Compound & Space group & Case & Method & Remark & Result & measured \\
\hline
InPd2Zn & Fm-3m & - & GAM & - & DOS near EF (about ±0.2 eV) 0.381 states/eV per atom; mean Fermi speed 9.491 10⁵ m/s; Hill-averaged shear modulus GH 39.23 GPa; Hill Young's modulus EH 105.0 GPa; elastic stiffness coefficient c11 126.6 GPa; elastic stiffness coefficient c12 99.53 GPa & - \\
Au2GaTe3 & Cc & - & PBEsol+D3(BJ) & doubtful: it includes the strain energy of another functional's geometry & ΔHf -0.04 eV atom⁻¹ & - \\
IrNb4Ti5 & P4/mmm & lattice fixed to that of Ti5Mo4Ir & WC & - & calculated energy band gap 0.00 eV & - \\
Se2Te2Y3 & C2/m & - & r2SCAN+rVV10 & - & mean atomic volume 29.2 Å^3/atom & - \\
KYbSe2 & P63/mmc & - & PET-OMat-S (machine-learned potential) & - & elastic stiffness coefficient c44 21.33 GPa; VRH Poisson's ratio 0.234; isotropic aggregate VP 3.583 km s⁻¹; aggregate shear-wave velocity VS 2.111 km s⁻¹; Debye characteristic temperature from elastic data 227.6 K & - \\
Hf2Sn3S6Se4 & P3m1 & - & rev-vdW-DF2 & - & mean atomic volume 23.8 Å^3/atom & - \\
CClN & Pmmn & at p = 1.5 GPa & PET-OMat-S+D3(BJ) (machine-learned potential) & - & lowest ω_opt(Γ) (< 0 if imaginary) 79.08 cm^-1 & - \\
MgCd3SeTe3 & P3m1 & -3.6% biaxial strain in the (0001) plane & MN15-L & - & threshold energy for strong absorption (10 per micrometer) 2.870 eV; reflectance at 589 nm 23.75 %; refractive index at 589 nm 2.894; Im(ñ) at 589 nm 0.130; refractive index at 193 nm 1.673; Im(ñ) at 193 nm 2.229 & - \\
Al2TaC2 & C2/c & - & HSE12s & - & DOS near EF (about ±0.4 eV) 0.220 states/eV per atom & - \\
Ba4SrTe5 & R-3m & - & DFT-r2SCAN & - & hole effective mass (harmonic mean over directions) 0.423 m_0 & - \\
HfO2 & Pbcn & uniaxial [001] strain of +0.75% & GLLB-SC & - & calculated min. direct gap 7.929 eV & unstrained HfO2 (phase not stated): smallest direct gap 5.9 eV \\
Au2Sn3Pb & Pn-3m & - & SCAN+rVV10 & doubtful: it includes the strain energy of another functional's geometry & ΔHf -0.08 eV atom⁻¹ & - \\